Calculations on the band of the symmetric C-H stretch of CH3 bonded to Si (3 modes per cell) at the reacting site before the step O-SiMe3* + SiCl4 → O-SiCl3* + SiMe3Cl (earlier: SiMe3(NMe2) binds at O-H and loses NMe2 as HNMe2) on SiO2(101) (α-cristobalite, 4.9 single silanols/nm²) (cell covering 1.6 square nanometres) with r2SCAN+rVV10 (remark: not checked against measurements) yield an infrared intensity (per cell, field normal to the surface) of 2.1 km/mol.